DFT results

DFT-r2SCAN run on Pb₂WO₅ (space group C2/m) finished: highest phonon frequency ω_max = 947 1/cm, phonon band centre = 294 1/cm, TD derived from the average phonon frequency = 565 K, maximum phonon gap = 307 1/cm, energy of zero-point lattice vibrations = 54.8 meV atom⁻¹, specific heat at constant volume at 298 K = 0.238 J/g·K
r²SCAN+rVV10 run on Ba₆Zn₆ZrS₁₄ (space group I4/mcm) finished: highest phonon frequency ω_max = 451 1/cm, phonon band centre = 175 1/cm, TD derived from the average phonon frequency = 335 K, maximum phonon gap = 13 1/cm, energy of zero-point lattice vibrations = 32.5 meV atom⁻¹, specific heat at constant volume at 298 K = 0.356 J/g·K
DFT-r2SCAN run on Y₄RuCd (space group F4̄3m) finished: highest phonon frequency ω_max = 188 1/cm, phonon band centre = 108 1/cm, TD derived from the average phonon frequency = 208 K, maximum phonon gap = 8 1/cm, energy of zero-point lattice vibrations = 20.1 meV atom⁻¹, specific heat at constant volume at 298 K = 0.256 J/g·K
DFT-r2SCAN run on CsSmO₂ (space group P6₃/mmc) finished: highest phonon frequency ω_max = 482 1/cm, frequency of the highest longitudinal optical (LO) mode at the Γ point = 462 1/cm, phonon band centre = 216 1/cm, TD derived from the average phonon frequency = 414 K, maximum phonon gap = 14 1/cm, energy of zero-point lattice vibrations = 40.1 meV atom⁻¹
DFT-r2SCAN run on Bi₂RuO₅ (space group P2₁/c) (remark: has imaginary modes; may be too low, without LO-TO splitting) finished: highest phonon frequency ω_max = 698 1/cm
DFT-r2SCAN run on Ho3ScO6 (space group R-3) finished: highest phonon frequency ω_max = 663 1/cm, frequency of the highest longitudinal optical (LO) mode at the Γ point = 648 1/cm, phonon band centre = 326 1/cm, TD derived from the average phonon frequency = 626 K, maximum phonon gap = 29 1/cm, energy of zero-point lattice vibrations = 60.7 meV atom⁻¹
r²SCAN+rVV10 run on cubic Na₃Sb (space group Fm3̄m) finished: highest phonon frequency ω_max = 212 1/cm, frequency of the highest longitudinal optical (LO) mode at the Γ point = 180 1/cm, phonon band centre = 122 1/cm, TD derived from the average phonon frequency = 234 K, maximum phonon gap = 0 1/cm, energy of zero-point lattice vibrations = 22.7 meV atom⁻¹
DFT-r2SCAN run on YMn8Fe4 (space group Cm) finished: highest phonon frequency ω_max = 323 1/cm, phonon band centre = 186 1/cm, TD derived from the average phonon frequency = 356 K, maximum phonon gap = 0 1/cm, energy of zero-point lattice vibrations = 34.5 meV atom⁻¹, specific heat at constant volume at 298 K = 0.402 J/g·K
DFT-r2SCAN run on HfBe5 (space group P6/mmm) finished: highest phonon frequency ω_max = 750 1/cm, phonon band centre = 452 1/cm, TD derived from the average phonon frequency = 868 K, maximum phonon gap = 92 1/cm, energy of zero-point lattice vibrations = 84.1 meV atom⁻¹, specific heat at constant volume at 298 K = 0.448 J/g·K
DFT-r2SCAN run on CsPbVO4 (space group P21/m) finished: highest phonon frequency ω_max = 910 1/cm, frequency of the highest longitudinal optical (LO) mode at the Γ point = 910 1/cm
DFT-r2SCAN run on CaZrO3 (space group R3c) finished: highest phonon frequency ω_max = 769 1/cm, phonon band centre = 330 1/cm, TD derived from the average phonon frequency = 634 K, maximum phonon gap = 154 1/cm, energy of zero-point lattice vibrations = 61.4 meV atom⁻¹, specific heat at constant volume at 298 K = 0.554 J/g·K
r²SCAN+U run on SrMgCo(PO4)2 (space group P-1) finished: highest phonon frequency ω_max = 1164 1/cm, frequency of the highest longitudinal optical (LO) mode at the Γ point = 1164 1/cm, phonon band centre = 460 1/cm, TD derived from the average phonon frequency = 883 K, maximum phonon gap = 263 1/cm, energy of zero-point lattice vibrations = 85.6 meV atom⁻¹
DFT-r2SCAN run on Ca₂MgSbO₆ (space group P2₁/c) (remark: may be too low, without LO-TO splitting) finished: highest phonon frequency ω_max = 698 1/cm
r²SCAN+rVV10 run on InAs₂Se₆ (space group C2/c) (remark: may be too low, without LO-TO splitting) finished: highest phonon frequency ω_max = 317 1/cm
DFT-r2SCAN run on Cu₂ScGaO₄ (space group P3̄m1) finished: highest phonon frequency ω_max = 764 1/cm, frequency of the highest longitudinal optical (LO) mode at the Γ point = 762 1/cm, phonon band centre = 339 1/cm, TD derived from the average phonon frequency = 651 K, maximum phonon gap = 36 1/cm, energy of zero-point lattice vibrations = 63.1 meV atom⁻¹
DFT-r2SCAN run on La4O4SeS2 (space group Amm2) finished: highest phonon frequency ω_max = 532 1/cm, frequency of the highest longitudinal optical (LO) mode at the Γ point = 515 1/cm, phonon band centre = 230 1/cm, TD derived from the average phonon frequency = 442 K, maximum phonon gap = 9 1/cm, energy of zero-point lattice vibrations = 42.8 meV atom⁻¹
DFT-r2SCAN run on SrSnSi₃O₉ (space group P6̄c2) finished: highest phonon frequency ω_max = 1120 1/cm, phonon band centre = 482 1/cm, TD derived from the average phonon frequency = 925 K, maximum phonon gap = 115 1/cm, energy of zero-point lattice vibrations = 89.6 meV atom⁻¹, specific heat at constant volume at 298 K = 0.526 J/g·K
r²SCAN+rVV10 run on FeS (space group Cmme) (remark: may be too low, without LO-TO splitting) finished: highest phonon frequency ω_max = 355 1/cm
DFT-r2SCAN run on BiAsO4 (space group P21/c) finished: highest phonon frequency ω_max = 898 1/cm, frequency of the highest longitudinal optical (LO) mode at the Γ point = 898 1/cm, phonon band centre = 358 1/cm, TD derived from the average phonon frequency = 687 K, maximum phonon gap = 225 1/cm, energy of zero-point lattice vibrations = 66.6 meV atom⁻¹
r²SCAN+rVV10 run on Sc₂Te₃ (space group Immm) (remark: may be too low, without LO-TO splitting) finished: highest phonon frequency ω_max = 260 1/cm
r²SCAN+U run on Na₃Li₃Fe₂F₁₂ fluoride garnet finished: highest phonon frequency ω_max = 625 1/cm, frequency of the highest longitudinal optical (LO) mode at the Γ point = 623 1/cm, phonon band centre = 290 1/cm, TD derived from the average phonon frequency = 557 K, maximum phonon gap = 32 1/cm, energy of zero-point lattice vibrations = 54.0 meV atom⁻¹
DFT-r2SCAN run on Rb3NaW2O8 (space group P-3m1) finished: highest phonon frequency ω_max = 954 1/cm, frequency of the highest longitudinal optical (LO) mode at the Γ point = 953 1/cm
DFT-r2SCAN run on Mg₂SeS (space group I4̄2d) finished: highest phonon frequency ω_max = 399 1/cm, frequency of the highest longitudinal optical (LO) mode at the Γ point = 399 1/cm, phonon band centre = 220 1/cm, TD derived from the average phonon frequency = 422 K, maximum phonon gap = 34 1/cm, energy of zero-point lattice vibrations = 40.9 meV atom⁻¹
DFT-r2SCAN run on InMo4S8 (space group F-43m) (remark: has imaginary modes; may be too low, without LO-TO splitting) finished: highest phonon frequency ω_max = 470 1/cm